{"compound": "bare monoclinic ZrO2(-111)", "system": "reaction Ti(NMe2)4 → Ti(NMe2)3* + NMe2* (dissociative adsorption), 1.33 nm² cell", "method": "r2SCAN+rVV10", "zero-point correction to the activation barrier (from the adsorbed state) [eV]": -0.01, "zero-point correction to the transition-state energy (relative to the separated reactants) [eV]": -0.02, "zero-point correction to the adsorption energy before reaction [eV]": -0.01, "zero-point correction to the reaction energy (from the separated reactants to the product) [eV]": -0.01}
{"compound": "Al(dmap)(CH3) adsorbed on Al/Cu-terminated θ-CuAl2(101)", "system": "dmap: 1-dimethylamino-2-propoxide", "method": "rev-vdW-DF2", "net Bader charge on the adsorbate [e]": 0.36, "work function change on adsorption (one adsorbate per 1.41 nm²) [eV]": -1.44, "highest harmonic wavenumber of the adsorbate [cm-1]": 3054}
{"compound": "2-atom rhenium cluster on the (110) surface of molybdenum", "system": "lowest-energy isomer identified, without surface reaction", "method": "r2SCAN+rVV10", "remark": "this method missed its lab check", "binding energy per atom against isolated adatoms (positive if bound) [eV]": 0.06, "energy to detach one atom as an isolated adatom [eV]": 0.12, "energy per atom relative to the bulk metal [eV]": 1.39, "binding energy per atom against free atoms (positive if bound) [eV]": 6.57}
{"compound": "GaAs (gallium arsenide)", "system": "O_As–v_As pair, total magnetization (μB): 1 for q = +1, 0 for q = 0, metastable minimum for q = +1", "method": "HISS", "remark": "one charge is never the lowest (negative U); such values missed their lab check", "relaxation energy (charge 0, from the geometry of charge +1) [eV]": 0.44}